Calculated properties

crystal & method & energy difference ΔE with respect to the starting configuration [eV] \\
\hline
HfO2: monoclinic HfO2 with 1 N and 1 Si added, and 1 O removed, in charge state +2, structure a77916 & PBEsol & -1.18 \\
Si: silicon with 1 As and 2 Ga added, and 1 Si removed, structure 9ff758 & PBEsol & -0.23 \\
ZrO2: monoclinic ZrO2 with 1 Nb added, and 2 O and 1 Zr removed, in charge state +2, structure 548e3a & PBEsol & 0.37 \\
SiO2: α-quartz with 1 O, 1 P and 3 H added, and 1 Si removed, in charge state +1, structure 6d3f1f & PBEsol & -1.34 \\
Cu: the Cu(111) surface with 3 O added, structure b8fe1c & PBEsol & -2.78 \\
GaN: GaN with 2 C and 1 Si added, and 1 Ga and 1 N removed, in charge state +2, structure 1a5408 & DFT-r2SCAN & -1.06 \\
Al2O3: the α-Al2O3(0001) surface with 1 O and 3 H added, structure 31d28d & DFT-r2SCAN & -0.91 \\
TiN: the TiN(001) surface with 2 O, 1 W and 3 H added, structure c9c3b0 & DFT-r2SCAN & -0.29 \\
Ru: the Ru(0001) surface with 1 F and 2 H added, structure 4b8cc0 & PBEsol & -3.72 \\
InSe: monolayer InSe with 1 Au and 2 O added, and 1 Se removed, structure 9f2a89 & PBEsol & -3.11 \\